2×1-reconstructed Si(001) with rebonded SB steps, otherwise H-terminated, reaction AsH2* + H* → AsH* + H2(g) (elimination from an adsorbed fragment; the group's H leaves with the other site's H) at two neighbouring rebonded atoms at a step's foot (Si-AsH2 and Si-H), 4.73 nm² cell by HSE06-D3(BJ)//r2SCAN+rVV10 (remark: not checked against measurements; a spin crossing wasn't calculated) → forward reaction barrier, E_a,fwd 2.13 eV
hydroxylated α-cristobalite SiO2(101) with 4.9 single silanols per nm², reaction O-MoCl4* + H2O + H2O → O-MoCl3(OH)* + HCl + H2O (co-reactant's ligand exchange; following O-H* + MoCl5 → O-MoCl4* + HCl; the grafted Mo is bonded to one O of the surface), 1.63 nm² cell by RPBE//r2SCAN+rVV10 (remark: r2SCAN+rVV10 missed its lab check on barriers; the saddle may be that of another motion) → activation energy from an intermediate 0.78 eV, apparent barrier referenced to separated reactants 0.29 eV, reverse barrier height with respect to an intermediate 0.62 eV, max(E_j − E_i) over all states i and later states j of the reaction path, including the desorbed state 0.84 eV